First-principles data

Within r²SCAN ΔSCF on r²SCAN+rVV10 geometries, a surface Ir atom (bonded to 9 Ir, and to Ga of the adsorbate; level with the adsorbate-free surface's top heavy atom; one of 3 alike) beside reacted GaMe3 (split into CH3Ga (on Ir) and 2 × CH3 (on Ir)) on clean Ir(111) surface (0.98 nm⁻² coverage) (remark: its lab check passed, but had no case like this; other products may be lower) is found to have a core-level Ir 4f7/2 binding energy (from the Fermi level, calibrated to one measured line) of 60.30 eV, a core-level Ir 4f7/2 binding-energy shift (relative to the substrate's own line) of -0.51 eV, an initial-state part of the Ir 4f7/2 shift (relative to the substrate's own line) of -0.57 eV and a final-state (screening) part of the Ir 4f7/2 shift (relative to the substrate's own line) of 0.06 eV.